Q: What does r2SCAN+rVV10 give for initially clean bixbyite In2O3(111) with 4.5 adsorbed H atoms per nm² (1.78 nm² supercell) (remark: a rebuilt layer, which a real surface needn't reach; electrons probably enter the slab's conduction band, so it's sensitive to the cell and method; from a provisional projection)?
A: The mean ICOHP of the intact back bonds to In before the modification (surface O bonded to 1 H of the added atoms) is -4.15 eV and the mean ICOHP of the intact back bonds to In after the modification (surface O bonded to 1 H of the added atoms) is -2.76 eV.